Simulation summary

[HSEsol] tetragonal NaSr4O4F (space group I4/m): calculated E_gap = 5.04 eV